formula & space group & method & energy of formation [eV per atom] \\
\hline
InSbTe3 & P21/m & r2SCAN+rVV10 & -0.26 \\
Sr$_3$B$_2$S$_6$ & C2/c, #15 & r2SCAN meta-GGA & -1.61 \\
PrHfSbO$_6$ & P312, #149 & r2SCAN meta-GGA & -2.91 \\
CuAl$_5$ & P4/mmm, #123 & r2SCAN meta-GGA & -0.06 \\
TaRhSn & F$\bar{4}$3m, #216 & r2SCAN meta-GGA & -0.52 \\
TaIr5 & Cmmm & r2SCAN+rVV10 & -0.46 \\
Ni2Mn3O8 & P63mc & r2SCAN+U+rVV10 & -1.64 \\
Ho$_3$GeSe$_2$ & Immm, #71 & r2SCAN meta-GGA & -1.81 \\
hexagonal Mg14AlBi & P-6m2 & r2SCAN meta-GGA & -0.01 \\
α-TiNBr & Pmmn, #59 & r2SCAN+D4 & -1.65 \\
Ti$_3$Sn$_2$O$_{10}$ & Cmm2, #35 & r2SCAN meta-GGA & -2.72 \\
Sc2Fe3Ir & R-3m & r2SCAN meta-GGA & -0.48 \\
CuMg$_2$InSe$_4$ & Cm, #8 & HSE06 hybrid DFT & -0.98 \\
Ba$_3$MoN$_3$ & P6$_3$/m, #176 & HSE06 hybrid DFT & -0.75 \\
Pr$_3$Pd$_2$PtAl$_3$ & P$\bar{6}$2m, #189 & r2SCAN meta-GGA & -0.91 \\
Gd2Si2O7 & Pnma & r2SCAN meta-GGA & -3.44 \\